Calculated properties

Compound	Space group	Case	Method	Remark	Substitutional energy [eV]
Sc4InGaN6	Pm	O substituting for N (next to 1 In and 5 Sc), 1 in 12	r2SCAN meta-GGA	-	-2.37
monoclinic Ag₂HgSnS₂Se₂	#5	sulfur-site bromine, on 1 of 8 sublattice sites	DFT-LDA	doubtful: it includes the strain energy of another functional's geometry	0.07
tetragonal AuNi₅Te₈	#119	nickel-site cobalt (4-fold site), on 1 of 10 sublattice sites	DFT (PBEsol)	-	0.40
TiNbSi2As2	P4mm	V substituting for Ti, 1 in 4	vdW-DF2	doubtful: it includes the strain energy of another functional's geometry	0.85
tetragonal Ca₂Ni₃As₄	#99	arsenic-site germanium (5-fold site), on 1 of 16 sublattice sites	MACE-MPA-0 (machine-learned potential)	-	0.37
monoclinic Sr₅CaO₆	#12	oxygen-site phosphorus (site 2 of 2), on 1 of 24 sublattice sites	HSE06 hybrid DFT	-	6.40
tetragonal SrAgAl₆	#123	silver-site zinc, on 1 of 4 sublattice sites	PET-OMAD-S (machine-learned potential)	-	0.30
monoclinic Mg₅Rh₆Cu	#12	rhodium-site iron (next to 2 Cu, 6 Mg and 6 Rh), on 1 of 12 sublattice sites	SevenNet-0 (machine-learned potential)	-	0.89